Computed values

[rev-vdW-DF2] CuSe (P4/nmm): computed band gap = 0.00 eV